Computed values

formula	system	method	remark	log10 of the first-order rate constant for reaction of the adsorbed species, in s⁻¹, at 250 °C
methylated amorphous SiO₂ with 2.8 Si-CH₃/nm² and 1.4 OH/nm² (model of SiOCH)	reaction O-H* + Ru(chd)(CO)3 → O-Ru(CO)3(chd·H)* (Ru(chd)(CO)3 = tricarbonyl(1,3-cyclohexadiene)ruthenium) at a full inhibitor layer of (dimethylamino)trimethylsilane (bound by SiMe3(NMe2) + H* → SiC3H9* + C2H7N; 0.7 per nm²), 1.45 nm² periodic slab, gas held at 10 Pa	transition-state theory on rev-vdW-DF2//r²SCAN+rVV10	not checked against measurements; from a constrained structure, not a true saddle; one patch of a glass that a learned potential made; the slab may have a lower form; with estimated vibrations	-26.3